According to r2SCAN, Cu₂AuSiS₄ [I4̄2m, no. 121] has an electron occupation of the 3d subshell per copper atom of 9.7, a centroid of the occupied Cu 3d PDOS (EF = 0) of -2.02 eV, an electron occupation of the 5d subshell per gold atom of 9.6, a centroid of the occupied Au 5d PDOS (EF = 0) of -3.58 eV, an electron occupation of the 3p subshell per silicon atom of 2.2 and an electron occupation of the 3p subshell per sulfur atom of 4.7.
According to r2SCAN, Y₂CoGe [Amm2, no. 38] has an electron occupation of the 4p subshell per germanium atom of 3.3 and a centroid of the occupied Ge 4p PDOS (EF = 0) of -2.17 eV.
At the r²SCAN+rVV10 level, C30H30Gd2N2O16 [P-1] shows an electron occupation of the 2p subshell per nitrogen atom of 2.9, a barycentre of the filled part of the N 2p band referenced to the valence band edge Ev of -3.91 eV, an electron occupation of the 1s subshell per hydrogen atom of 0.6, a barycentre of the filled part of the H 1s band referenced to the valence band edge Ev of -5.09 eV, an electron occupation of the 5d subshell per gadolinium atom of 1.1 and a barycentre of the filled part of the Gd 5d band referenced to the valence band edge Ev of -3.44 eV.
At the r2SCAN level, LaSc₂Zn₉ [R3̄m, no. 166] shows an electron occupation of the 3d subshell per zinc atom of 10 and a centroid of the occupied Zn 3d PDOS (EF = 0) of -7.52 eV.
According to r2SCAN, AuSnAs₂ [C2/m, no. 12] has an electron occupation of the 4s subshell per arsenic atom of 1.7, a centroid of the occupied As 4s PDOS (EF = 0) of -11.29 eV, an electron occupation of the 4p subshell per arsenic atom of 3.3 and a centroid of the occupied As 4p PDOS (EF = 0) of -3.99 eV.
At the r2SCAN level, Hf₂Ga₂Al [C2/m, no. 12] shows an electron occupation of the 5d subshell per hafnium atom of 3.1, a centroid of the occupied Hf 5d PDOS (EF = 0) of -2.02 eV, an electron occupation of the 4s subshell per gallium atom of 1.0, a centroid of the occupied Ga 4s PDOS (EF = 0) of -7.27 eV, an electron occupation of the 4p subshell per gallium atom of 2.4 and a centroid of the occupied Ga 4p PDOS (EF = 0) of -3.28 eV.
According to r2SCAN, AgIrTeO6 [P-31c] has an electron occupation of the 4d subshell per silver atom of 9.7, a barycentre of the filled part of the Ag 4d band referenced to the valence band edge Ev of -1.95 eV, an electron occupation of the 5d subshell per iridium atom of 6.4, a barycentre of the filled part of the Ir 5d band referenced to the valence band edge Ev of -4.19 eV, an electron occupation of the 5s subshell per tellurium atom of 0.8 and a barycentre of the filled part of the Te 5s band referenced to the valence band edge Ev of -10.46 eV.
According to r2SCAN, Sc₅Co₄Rh [P4/mmm, no. 123] has an electron occupation of the 3d subshell per scandium atom of 2.0, a centroid of the occupied Sc 3d PDOS (EF = 0) of -1.98 eV, an electron occupation of the 3d subshell per cobalt atom of 7.9, a centroid of the occupied Co 3d PDOS (EF = 0) of -1.86 eV, an electron occupation of the 4d subshell per rhodium atom of 8.4 and a centroid of the occupied Rh 4d PDOS (EF = 0) of -2.83 eV.
At the r2SCAN level, YCr4Al8 [I4/mmm] shows an electron occupation of the 4d subshell per yttrium atom of 2.2, a centroid of the occupied Y 4d PDOS (EF = 0) of -2.42 eV, an electron occupation of the 3d subshell per chromium atom of 5.1, a centroid of the occupied Cr 3d PDOS (EF = 0) of -2.45 eV, an electron occupation of the 3p subshell per aluminum atom of 2.2 and a centroid of the occupied Al 3p PDOS (EF = 0) of -3.65 eV.
According to r2SCAN, BYF [C2/m, no. 12] has an electron occupation of the 5p subshell per barium atom of 5.9, a barycentre of the filled part of the Ba 5p band referenced to the valence band edge Ev of -8.45 eV, an electron occupation of the 4d subshell per yttrium atom of 0.9, a barycentre of the filled part of the Y 4d band referenced to the valence band edge Ev of -2.26 eV, an electron occupation of the 2p subshell per fluorine atom of 5.6 and a barycentre of the filled part of the F 2p band referenced to the valence band edge Ev of -1.41 eV.
At the r2SCAN level, Y₃Co₃Si₇ [Amm2, no. 38] shows an electron occupation of the 4d subshell per yttrium atom of 2.3, a centroid of the occupied Y 4d PDOS (EF = 0) of -3.05 eV, an electron occupation of the 3d subshell per cobalt atom of 8.1, a centroid of the occupied Co 3d PDOS (EF = 0) of -1.94 eV, an electron occupation of the 3p subshell per silicon atom of 2.8 and a centroid of the occupied Si 3p PDOS (EF = 0) of -3.89 eV.
At the r2SCAN level, TiPd₆Sb [P4/mmm, no. 123] shows an electron occupation of the 5p subshell per antimony atom of 3.2 and a centroid of the occupied Sb 5p PDOS (EF = 0) of -4.87 eV.